| compound | symmetry | case | method | remark | result |
|---|---|---|---|---|---|
| MoO2Br2* → MoO2Br* + Br* on Mo(110) already carrying 10.7 × 10¹⁴ O adatoms/cm² | - | supercell area of 1.12 nm² | harmonic transition-state theory on r²SCAN+rVV10//rev-vdW-DF2 | the same calculation in rev-vdW-DF2 missed its lab check on clean surfaces' barriers; the layer has a lower arrangement that the search missed; the barrier may be too high, as the path starts above the reactants' lowest state; the layer rearranges into a higher form than its reference, and a lower one may exist | log10 of the reactive uptake coefficient at 300 °C, excluding site blocking by the layer 0.0 |
| CF on clean Si(100)-p(2×2) with buckled dimers | - | undissociated, 0.85 molecules/nm² | RPBE-D3//r²SCAN+rVV10 | the same calculation in r2SCAN+rVV10 missed its lab check; at best metastable, as a reacted form is lower in r2SCAN+rVV10 | E_ads (negative for stable adsorption) -3.11 eV |
| alpha-Al2O3 | - | H_i–O_i complex, minimum-energy configuration at every charge state | DD-r²SCAN | not checked against measurements | P_min (q = +1, EF at VBM), lowest principal value of the elastic dipole tensor Pij (P > 0 for expansion) 11.3 eV; median eigenvalue of Pij for q = +1 and EF = Ev (positive = lattice expansion) 18.0 eV; highest principal component of the elastic dipole tensor, P_max (charge state +1, Fermi level at the valence band maximum, positive for expansion of the host) 26.1 eV |
| underdense amorphous InGaZnO4 of density 5.24 g/cm³ | - | O atom (neighbours Zn at 1.87 Å (which has 3 O), Zn at 1.98 Å (4 O), Zn at 2.08 Å (4 O), In at 2.20 Å (3 O); 2.55 Å from the defect) at an O vacancy (charge 0; the missing O was bonded to 3 In and 1 Zn; nearest metals In at 1.5 Å, In at 2.0 Å, Zn at 2.8 Å, In at 2.8 Å and In at 3.3 Å) | HSE06 on r²SCAN geometries | such values missed their lab check; a learned potential made the glass | oxygen-17 quadrupolar coupling C_Q -2.31 MHz; EFG asymmetry parameter η 0.79 |
| antipolar Pbca-HfO2 with 12.5% of the host cations replaced by bismuth and 3.12% of the oxygen sites left vacant to compensate | - | cell and ions relaxed to zero stress, single Hf28Bi4O62 SQS cell | LDA | not checked against measurements | computed VBM–CBM gap (counting any defect levels) 2.64 eV |
| the gas-phase reaction CH2CHCHCCH2 → CH2CCHCCH + H2 | - | - | rev-vdW-DF2//PBE0-D3(BJ) | not checked against measurements | reaction enthalpy at 298 K 181.2 kJ mol⁻¹ |
| gas-phase dissociation ZnMe(OCH2CF3) → Zn(OCH2CF3) + CH3 | - | - | B2GP-PLYP-D3(BJ)//ωB97X-D3(BJ) | not checked against measurements | BDE at 0 K 3.16 eV |
| a-InGaZnO (In:Ga:Zn = 4:1:1) | - | H atom (neighbours In at 1.91 Å (which has 5 O), In at 2.23 Å (4 O); nearest O at 2.62 and 2.64 Å) at an O vacancy holding one H (charge +1; as H on metal; the missing O was bonded to 3 In and 1 Ga; nearest metals In at 2.1 Å, Ga at 2.2 Å, In at 2.3 Å, In at 2.7 Å and Zn at 3.0 Å) | HSE06 on r²SCAN geometries | such values missed their lab check, which had only other elements; a learned potential made the glass | quadrupolar coupling C_Q(²H) 0.023 MHz; EFG asymmetry parameter η 0.18 |
| SiO2 on polar-face Al0.25Ga0.75N | - | O atom (bonded to 1 Si at 1.64 Å and 2 Ga at 1.96 to 2.25 Å; 0.7 Å into the amorphous SiO2 from the interface at the metal face (0001) of Al0.25Ga0.75N) in a stack | HSE06 | one small model of the interface | ground-state IAO charge of O -0.82 e |
| amorphous Al2O3 on single-layer WSe2 | - | mean line of the regular Se atoms inside the monolayer WSe2 in a stack | PBEsol ΔSCF on HSE06+D3(BJ) geometries | one small model of the interface | difference of the Se 3d binding energy from that of gaseous H2Se (the solid's counted from the valence band maximum of monolayer WSe2, and the gas's from the vacuum level) -8.04 eV |
| atomic F adsorbed on chlorinated rutile TiO2(110), with 2.6 terminal Cl and 2.6 bridging Cl per nm² | - | 0.87/nm² coverage | r²SCAN+rVV10 | a bond of the surface opens | E_def(surface) 3.16 eV; interaction energy of the deformed adsorbate and surface -6.52 eV; dispersion component of the adsorption energy from the nonlocal correlation functional -0.13 eV; change in zero-point vibrational energy on adsorption 0.06 eV; highest-frequency harmonic mode of the adsorbate 525 cm-1 |
| In-Zn-O in the amorphous phase (In:Zn at. ratio 1:2) | - | O atom (bonded to 1 In and 3 Zn; 3.96 Å from the defect) at interstitial H (charge +1; as a hydroxyl; nearest metals Zn at 2.3 Å, Zn at 2.4 Å, In at 2.4 Å, Zn at 2.4 Å and In at 2.8 Å) | r²SCAN | not checked against measurements; a learned potential made the glass; without the cell's charged background, about 0.2 eV higher per unit of positive charge; with the core hole its sign may differ | O 1s XPS binding energy shift (initial-state approximation) referenced to the mean of all O sites in the defect-free film 0.42 eV; initial-state O 1s core-level binding energy shift relative to the same atom in the defect-free structure 0.09 eV |
| CHC* decomposition to C2* + H* over Co/Si-terminated CoSi(100) with 13.7 atoms/nm² of predeposited silicon | - | supercell area of 1.17 nm² | rev-vdW-DF2 | not checked against measurements; the surface itself rearranges; the layer rearranges into a higher form than its reference, and a lower one may exist | reaction energy at infinite separation of the adsorbed species 0.55 eV |
| Ge4Se3S | P-1 | As_S, chemically ordered alloy, elemental reservoirs (Δμi = 0 for all species) | r²SCAN+rVV10 with HSE06 band edges | not checked against measurements | formation energy for EF in the middle of the band gap 0.95 eV; most stable charge state with the Fermi level at midgap -1 e |
| cluster of 4 Au atoms on the bare monoclinic HfO2(-111) surface | - | before reaction with the surface | HSE06+D3(BJ)//r²SCAN+rVV10 | the same calculation in r2SCAN+rVV10 missed its lab check; the flat form isn't level | energy of the heaped or upright form less the flat-lying form 0.02 eV |
| parallel bilayer of BN in Ab Ab stacking | - | biaxial strain of -4%, stacking sequence read from the bottom up, capital letters denote anions | optB86b-vdW | not checked against measurements; sensitive to the choice of valence shells | energy relative to Ab Bc stacking 23.69 meV per unit cell; vertical distance between the nearest atomic planes of adjacent layers 3.504 Å |